| crystal | case | functional | remark | excess energy per surface area (mean of both faces, relative to the crystal and free HF and H2O at 0 K) [J/m²] | energy relative to the bulk monoclinic (P21/c) phase and free HF and H2O at 0 K [meV per cation] |
|---|---|---|---|---|---|
| freestanding Hf0.5Zr0.5O2 membrane with (110) faces and 4 cation layers, derived from the tetragonal P42/nmc polymorph | 3.6 × 3.6 × 5.2 Å cell setting, Hf/Zr ordered in alternate layers, 2 O removed per 26 Å² of each surface and 2 F added per atom removed | one-shot HSE06 on r2SCAN+rVV10 orbitals and geometries | not checked against measurements; the film left that phase as it relaxed, and what it became depends on the search | -1.612 | -533.6 |